Calculated properties

Task: estimate the r2SCANh, of the electrons alone, at long wavelengths result for Ca3O7Sn2 (space group Cmc2_1).
Answer: birefringence magnitude 0.014 and refractive index 1.890

Q: What does r2SCAN give for SnGe2Si (space group I-42d)?
A: The ion-clamped dielectric constant (r²SCAN) is 16.16.

Task: estimate the HSE06 result for Ca9O2Pb3 (space group P-3m1).
Answer: calculated minimum direct band gap 0.67 eV

Q: What does r2SCAN give for CSc3Si (space group Pm-3m)?
A: The cell volume per atom is 17 Å^3/atom.